Simulation summary

tetragonal copper dialuminide (#140), S bound to the Cu vacancy, S coordination: 5 Al + 1 Cu, one Al relocated (Al site → Cu site) by DFT (r2SCAN) -> S vibrational energy ħω (lowest of three modes, frozen host lattice) 26 meV, ħω_2 of S in the frozen host (ω1 ≤ ω2 ≤ ω3) 31 meV, highest S vibrational frequency ħω in the rigid-lattice approximation 33 meV
gaseous Mo(acac)2, name: bis(acetylacetonato)molybdenum by ωB97M-V//ωB97X-D3(BJ) -> Mo 4d weight in the hole orbital created by vertical ionization 77 %, O 2p weight in the hole orbital created by vertical ionization 14 %, root-mean-square orbital radius r_rms of the electron removed by vertical ionization 1.4 Å
cubic gallium nitride (#216), Ti substituting for Ga at an intrinsic stacking fault (ISF) on (111), in the q = +1 charge state by DFT (r2SCAN) (remark: not checked against measurements) -> dopant segregation energy at the site closest to the fault plane, taken from the side of the polar fault with the lower dopant energy, negative values meaning segregation is favored 0.032 eV, dopant segregation energy at the most favorable site near the fault, taken from the side of the polar fault with the lower dopant energy, negative values meaning segregation is favored -0.027 eV
free-standing (111) slab of nonpolar orthorhombic (Pbcn) Hf0.5Zr0.5O2 with 5 cation layers, (hkl) in the 4.9 × 5.7 × 5.2 Å cell setting, Hf/Zr ordered in alternate planes, in-plane εxx = εyy = +3%, no adsorbates by one-shot HSE06 on r²SCAN+rVV10 orbitals and geometries (remark: not checked against measurements; it may have no barrier to the lower form; only metastable; the k-mesh can miss a band edge) -> ionization energy at the positive polar face 7.53 eV, ionization potential (IP) of the negative polar face 7.62 eV, electron affinity of the positive polar surface 2.19 eV, EA (negative polar face) 2.28 eV, calculated Eg (counting any surface states) 5.34 eV
Σ25 (534)[11-2] symmetric tilt grain boundary in diamond-cubic Si by DFT (r2SCAN) -> shortest Si-Si distance 2.27 Å
zincblende Ge0.5Si0.5 (#216), Al_i center by r²SCAN with HSE06 band edges + a hydrogenic model with r²SCAN's band mass (remark: a lower state may be missing) -> charge-state transition level (+/0) referenced to the VBM 1.07 eV, charge-state transition level (+/0) under the CBM 0.02 eV
3C-SiC (F-43m), Ga on C's site, charge +2, 3 unpaired electrons, no free-carrier scattering, 1e20 defects/cm³ by PBEsol (partly with r²SCAN force constants) + T-matrix and Boltzmann transport (remark: the same calculation in r2SCAN missed its lab check on dopants that give free carriers; leaves out scattering by the defect's spin or reorientation; from a small supercell, whose images affect the defect strongly) -> mode-averaged phonon scattering rate at 2 THz due solely to defect-induced mass disorder 0.37 ns⁻¹, mode-averaged phonon scattering rate at 3 THz due solely to defect-induced mass disorder 2.5 ns⁻¹, mode-averaged phonon scattering rate at 4 THz due solely to defect-induced mass disorder 13 ns⁻¹, mode-averaged phonon scattering rate at 6 THz due solely to defect-induced mass disorder 190 ns⁻¹, mode-averaged phonon scattering rate at 8 THz due solely to defect-induced mass disorder 93 ns⁻¹, mode-averaged phonon scattering rate at 12 THz due solely to defect-induced mass disorder 63 ns⁻¹
Al2SiO5-on-GaN heterostructure with (0001) substrate orientation, Al atom (bonded to 5 O at 1.75 to 2.06 Å; 4.5 Å into the amorphous Al2SiO5 from the interface at the Ga face (0001) of GaN) in a stack by PBEsol ΔSCF on HSE06 geometries (remark: atoms' shifts narrowly missed their lab check; one small model of the interface; the frozen core made Al's shifts 12% off in test molecules) -> Al 2p XPS peak shift towards higher binding energy from the average position inside the amorphous Al2SiO5 0.32 eV, initial-state Al 2p CLS (vs. a-Al2SiO5 interior average) 0.31 eV, final-state part of the Al 2p CLS (vs. a-Al2SiO5 interior mean) 0.01 eV
grain boundary diffusion of Si in bcc Mo along the Σ5(310)[001] symmetric tilt boundary by RPBE (remark: the same calculation in r2SCAN missed its lab check) -> energy of substitutional Si relative to the lowest-energy Si configuration there 0.00 eV, Si interstitial(cy) energy relative to the Si ground-state configuration there 0.41 eV
B3 aluminum phosphide, Na_Al center by DFT (r2SCAN) (remark: the spin is unsure) -> unpaired electron count at charge +1 1, unpaired electron count at charge 0 2, unpaired electron count at charge -1 1, unpaired electron count at charge -2 0.0
Al adatom on CsCl-type NiAl(110), one per surface cell, slab cell with in-plane area A = 93 Å^2 by DFT (r2SCAN) -> mean distance between added Al atoms and their bonded Al neighbors in the substrate 2.77 Å, average interfacial Ni-Al bond length (added atoms to substrate) 2.33 Å
prereaction complex for the ligand exchange WO2Cl2(g) + Al(CH3)3(g) → WO2(CH3)Cl(g) + Al(CH3)2Cl(g), singlet spin state by PW6B95-D3(BJ)//ωB97X-D3(BJ) (remark: not checked against measurements) -> enthalpy relative to the separated reactants at 298 K -65.6 kJ mol⁻¹
am-InGaZnO4, hydroxyl's H at interstitial H (charge -1; with two electrons trapped on metals) by LAK on r²SCAN geometries (remark: such values missed their lab check, which had only other elements; a learned potential made the glass; some sites may ionize in a larger cell; some sites aren't minima in HSE06; most sites include a lasting rearrangement of the glass; most sites are probably less stable than at charge +1) -> absolute ²H quadrupole coupling constant C_Q, averaged over the 7 sites where the attached O is coordinated by 1 Ga and 1 Zn 0.214 MHz, absolute ²H quadrupole coupling constant C_Q, averaged over the 3 sites where the attached O is coordinated by 1 Ga and 2 Zn 0.257 MHz, absolute ²H quadrupole coupling constant C_Q, averaged over the 5 sites where the attached O is coordinated by 2 In and 1 Zn 0.244 MHz, absolute ²H quadrupole coupling constant C_Q, averaged over the 11 sites where the attached O is coordinated by 1 In and 1 Ga 0.238 MHz, size of the quadrupole coupling C_Q of ²H (mean over the 5 sites where its O is bonded to 1 In, 1 Ga and 1 Zn) 0.226 MHz, absolute ²H quadrupole coupling constant C_Q, averaged over the 3 sites where the attached O is coordinated by 1 In and 1 Zn 0.247 MHz
Mg + Cd system (two neutral atoms in free space), lowest-energy electronic solution found, vs. two non-interacting atoms by scalar-relativistic LDA (remark: not checked against measurements) -> interaction energy at a separation of 1.8 Å 4.986 eV, interaction energy at a separation of 2 Å 2.495 eV, interaction energy at a separation of 2.2 Å 1.154 eV, interaction energy at a separation of 2.4 Å 0.434 eV, interaction energy at a separation of 2.6 Å 0.059 eV, interaction energy at a separation of 2.8 Å -0.124 eV
hydroxylated monoclinic HfO2(-111), with 2.3 terminal OH and 2.3 bridging OH per nm², after replacing 1.5 OH per nm² by Br, 1.31 nm² cell by r²SCAN+rVV10 -> mean Bader charge before modification of surface Hf bonded to 1 Br of the added atoms 2.72 e, final-state mean Bader charge of surface hafnium bonded to 1 added Br 2.67 e, initial mean bond distance to back-bonded O neighbors, intact bonds, for surface Hf that takes up 1 added Br 2.174 Å, ⟨d(Hf–O)⟩ of the intact back bonds after modification for surface Hf bonded to 1 of the added Br atoms 2.143 Å
Cp/Si-terminated TaSi2(10-12), surface cell area 1.53 nm² by RPBE//rev-vdW-DF2 (remark: not checked against measurements) -> integral formation energy per adsorbate at 0.7 nm⁻², CH4(g)/H2(g) references 6.64 eV, integral formation energy per adsorbate at 1.3 nm⁻², CH4(g)/H2(g) references 6.75 eV, integral formation energy per adsorbate at 2.0 nm⁻², CH4(g)/H2(g) references 6.84 eV, integral formation energy per adsorbate at 2.6 nm⁻², CH4(g)/H2(g) references 6.91 eV, integral formation energy per adsorbate at 3.3 nm⁻², CH4(g)/H2(g) references 7.12 eV, integral formation energy per adsorbate at 3.9 nm⁻², CH4(g)/H2(g) references 7.19 eV
rutile TiO2 with 2 Y for Ti and 1 O vacancy in 8 formula units, lowest arrangement found, (101) film clamped to the lattice of RuO2, space group P1, the ideal rutile cell's axes, single domain at 0 K and fixed strain by r²SCAN+rVV10 with PBEsol's Born charges and ε∞ (remark: this method missed its lab check; the rutile cell is partly reconstructed; the cell is polar, so this may be a frozen ferroelectric's response; undoped rutile TiO2 comes out much too soft) -> through-thickness large-signal dielectric constant κ for a ±1 MV/cm field swing 45.1, electric-field-induced polarisation at 1 MV/cm along the stiffer of the two film-normal directions 3.85 μC cm⁻², energy-storage density W at 1 MV/cm normal to the film in the stiffer sense 1.92 J/cm³
gas-phase dissociative ionization e⁻ + AlH3(OMe2) → AlH2(OMe2) + H⁺ + 2 e⁻ by PBE0-D3(BJ)//ωB97X-D3(BJ) (remark: not checked against measurements) -> thermochemical threshold Eth(0 K) 17.16 eV
gas-phase dissociation SiH3Et → SiH3 + C2H5 by CCSD(T)//ωB97X-D3(BJ) (remark: not checked against measurements) -> 0 K bond dissociation energy 3.57 eV
initially bare monoclinic ZrO2(-111), after adsorbing 5.3 HBr per nm², 1.33 nm² cell by r²SCAN+rVV10 (remark: a rebuilt layer, which a real surface needn't reach; from a provisional projection) -> mean ICOHP per H–O bond, added H with 1 O neighbours -8.84 eV, mean H-O bond order (ICOBI) for added H bonded to 1 O 0.72
aluminum nitride, B_Al center, charge +1, spin 1/2, about Cs symmetry, nucleus: N with 1 B at 1.53 Å and 3 Al at 1.95 to 1.99 Å, 3.18 Å from the atom with the most spin by PBEsol on HSE06 geometries -> ¹⁴N isotropic hyperfine coupling constant 1.18 MHz, axial part b of the ¹⁴N hyperfine interaction (A∥ = a_iso + 2b) 1.29 MHz, ¹⁴N nuclear quadrupole coupling constant -1.20 MHz, N↑ − N↓ in the atom's Voronoi cell 0.023 electrons
tetragonal (P42/nmc) Hf0.5Zr0.5O2 with Si on 6.25% of the cation sites, clamped to the polar phase's (111) plane at +2% biaxial strain, in its own lowest orientation, one quasi-random Hf15Zr15Si2O64 cell by r²SCAN+rVV10 (remark: the tetragonal cell is distorted, and is tetragonal only on average) -> unit-cell volume per cation site 33.74 Å^3, mean in-plane stress (tensile positive) 2.3 GPa
the gas-phase dissociative electron attachment e⁻ + AlMe2(NEtMe) → AlMe2 + NEtMe⁻ by PBE0-D3(BJ)//ωB97X-D3(BJ) (remark: not checked against measurements) -> thermochemical threshold Eth(0 K) 3.32 eV
CF4 on a (2×2)-O overlayer at hcp hollows on Ru(0001), θ_O = 1/4 ML, molecularly adsorbed at 0.99 per nm² by vdW-DF2 (remark: not checked against measurements) -> binding energy to the surface (negative if bound) -0.21 eV